crystal  space group  theory  average volume per atom [Å³/atom]
D019 Ti3In  P63/mmc  DFT-PBE  18.2